LaSc3Ge4Si4 (space group C222, #21) by PET-OMAD-S (machine-learned potential) (remark: doubtful: the cell and its end members may not have kept one structure) -> energy of mixing from LaGeSi and ScGeSi in the I-4m2 structure 23.23 meV/atom